Computed values

With DFT-r2SCAN, we obtain for an O atom (bonded to 1 In and 3 Zn; 3.48 Å from the defect) at an O vacancy holding one H (charge -1; as H on metal; the missing O was bonded to 3 In and 1 Zn; nearest metals In at 1.7 Å, In at 2.1 Å, In at 2.5 Å, In at 2.7 Å and Zn at 3.7 Å) in amorphous In-Ga-Zn oxide (In:Ga:Zn = 3:1:2) (remark: not checked against measurements; a learned potential made the glass; it may ionize in a larger cell; metals trap two of the electrons, and in HSE06 such forms are almost never as stable as charge +1; without the cell's charged background, about 0.2 eV higher per unit of positive charge; with the core hole its sign may differ) an O 1s binding energy shift in the initial-state approximation, relative to the O mean in the pristine film of 0.04 eV and a ΔE$_{B}$(O 1s, initial state) with respect to the same site in the defect-free cell of -0.21 eV.
With DFT-HSE06, we obtain for B diffusing interstitially in cubic AlAs (path: the lowest for long-range travel, charge +1) (remark: a rival form or path lies close; not checked against measurements) a lowest principal component of the activation elastic dipole tensor, transition state minus the orientation average of the ground state (positive if the crystal expands) of -5.6 eV, a second-largest eigenvalue of the migration dipole tensor P$_{sad}$ − ⟨P$_{gs}$⟩, ground state averaged over its orientations, positive sign for dilation of -4.5 eV and a ΔP$_{max}$, largest principal elastic dipole of the transition state after subtracting the orientation-averaged ground-state dipole (positive for dilatation of the crystal) of -3.9 eV.
Calculations on the V$_\text{O}$–C$_\text{N}$ pair in sinoite (Si$_{2}$N$_{2}$O) (charge 0, spin 1/2, about C1 symmetry, nucleus: Si with 1 O at 1.63 Å, 2 N at 1.72 to 1.73 Å and 1 C at 1.81 Å, 1.81 Å from the atom with the most spin) with r²SCAN on HSE06 geometries (remark: the isotropic part lacks core polarization) yield an isotropic HFCC of ²⁹Si of 35.7 MHz and an axial component b of the ²⁹Si hyperfine tensor (A∥ = a + 2b) of -1.20 MHz.
Calculations on NiAl intermetallic [Pm$\bar{3}$m, #221] (biaxial tension, ε$_{xx}$ = ε$_{yy}$, σ$_{zz}$ = 0, z ⊥ (111)) with DFT-r2SCAN yield a M$_{biaxial}$ (small-strain limit) of 399 GPa.
With PBEsol on HSE06 geometries, we obtain for an Y$_\text{i}$ center in Si-I (charge +2, spin 1/2, about C3v symmetry, nucleus: Si with 4 Si at 2.31 to 2.35 Å, 4.86 Å from the atom with the most spin) a Voronoi atomic spin population ρ of 0.004 electrons.
With RPBE at r²SCAN's lattice, we obtain for a B$_\text{i}$ center in monoclinic HfO$_{2}$ [P2$_{1}$/c, #14] (charge +1, C1 symmetry, local vibrational mode: the highest of 2) (remark: its lab check passed, but had no case like this) a wave number within the harmonic approximation of 1043 cm^-1.
With RPBE//rev-vdW-DF2, we obtain for NH adsorbed on CoAl(110) exposing both Al and Co atoms (remark: the same calculation in rev-vdW-DF2 missed its lab check) an E$_{f}$ (vs. NH$_{3}$(g), H$_{2}$(g)) of 0.03 eV.
Calculations on the gas-phase reaction HfCp2Cl2 + SiH(OSiH3)3 → HfHCp2Cl + SiCl(OSiH3)3 (second reactant: a molecular model of a hydride; surface modeled: silica) with transition-state theory with Eckart tunneling on ωB97M-V//ωB97X-D3(BJ) (remark: not checked against measurements; part of the path wasn't followed, so the barrier may be higher) yield a decadic logarithm of the reaction rate constant in cm³ per molecule per second at 100 °C in the high-pressure limit of -28.6, a decadic logarithm of the reaction rate constant in cm³ per molecule per second at 200 °C in the high-pressure limit of -26.0, a decadic logarithm of the reaction rate constant in cm³ per molecule per second at 300 °C in the high-pressure limit of -24.4 and a decadic logarithm of the reaction rate constant in cm³ per molecule per second at 400 °C in the high-pressure limit of -23.2.
With PBEsol on rescaled r²SCAN geometries, we obtain for a free-standing 0.43 nm diameter [110] nanowire of TaAs [I41md] (4 atoms per repeat, as Ta2As2, 300 K, current along the wire) (remark: not checked against measurements) a ballistic conductance of 2.00 G₀, a ballistic conductance per unit cross-sectional area of 1.10 ×10¹⁵ S/m², a conductance per unit cross section relative to bulk in the ballistic limit of 25.1, a relative conductivity σ/σ$_{bulk}$ (constant-τ approximation, same τ for both) of 30.7 and a relative contribution of the higher-conductance spin channel to the ballistic conductance of 50 %.
With RPBE, we obtain for Ag/Ni(111) (single adatom) a nearest-neighbor Ni distance at the saddle point of the minimum-barrier hop of 2.57 Å, a z$_{TS}$ − z$_{top}$(clean) for the lowest-barrier hop of 2.18 Å, a QTAIM (Bader) charge at the saddle point of the lowest-barrier hop of 0.06 e and an absolute value of the Hirshfeld-projected spin moment on the adatom, easiest-hop TS of 0.00 μB.
Calculations on electron-attachment-induced dissociation of gaseous TeH into Te⁻ and a neutral hydrogen atom with ωB97M-V//ωB97X-D3(BJ) (remark: not checked against measurements) yield an E$_{th}$ (thermochemical, 0 K) of 0.83 eV.
Calculations on W-substitutional Zn in freestanding ML 2H-WS$_{2}$ with DFT-HSE06 (remark: such values missed their lab check) yield a (+1/0) defect level above the top of the valence band of 0.26 eV, a (+1/0) defect level below the bottom of the conduction band of 2.11 eV, a (+1/0) charge transition level relative to the vacuum level of -5.86 eV, a (0/-1) defect level above the top of the valence band of 1.23 eV, a (0/-1) defect level below the bottom of the conduction band of 1.13 eV and a (0/-1) charge transition level relative to the vacuum level of -4.88 eV.
Calculations on a single Cl-for-O substitution in an amorphous InGaZnO$_{4}$ model obtained by cooling at 270 K ps⁻¹ (O site originally coordinated by Ga (1.82 Å) and two In (2.14, 2.32 Å), E$_{F}$ at the CBM, referenced to ½Cl$_{2}$ and ½O$_{2}$) with HSE06 (relaxed in HSE06) (remark: a learned potential made the glass; not checked against measurements; one site in one model; includes a lasting rearrangement of the glass) yield a formation energy in charge state -1 of 2.36 eV.
Calculations on the reaction Ti(N(CH3)2)2Cl2* → Ti(CH3NCH2)(N(CH3)2)Cl2* + H* on N/Ti-terminated TiN(100) with rev-vdW-DF2 (remark: this method missed its lab check; the barrier may be too low, as DFT didn't follow the whole path) yield a barrier height from the adsorbed reactant to the transition state of 1.70 eV and an apparent activation energy relative to the gas-phase reactant of -1.68 eV.
Calculations on single Au atom on freestanding pristine hexagonal bilayer SiO$_{2}$ (at the energy maximum along the penetration reaction coordinate) with r²SCAN+rVV10 yield a structural deformation energy of the sheet of 0.20 eV.
Calculations on an O atom (bonded to 2 In and 2 Zn; 3.01 Å from the defect) at an O vacancy (charge 0; the missing O was bonded to 2 In and 1 Ga; nearest metals Ga at 1.6 Å, In at 1.8 Å, In at 1.9 Å, In at 3.1 Å and Ga at 3.3 Å) in amorphous 4:2:3 indium-gallium-zinc oxide with LAK on r²SCAN geometries (remark: such values missed their lab check; a learned potential made the glass) yield a C_Q(¹⁷O) of -3.12 MHz.